First-principles data

Formula, Symmetry, Functional, Result
ordered Al0.5Ga0.5S, "Cm, monoclinic", HSE06+D3, theoretical density 3.015 g cm⁻³; average nearest-neighbour interatomic distance 2.299 Å; lattice parameter a 6.201 Å; b-axis lattice constant 10.74 Å; c lattice constant 8.241 Å; lattice parameter β (conventional cell) 104.5 degrees
Pd3GeSe5, R3, r²SCAN-L, mean density of states in a window of roughly ±0.2 eV centred on EF 0.406 states/eV per atom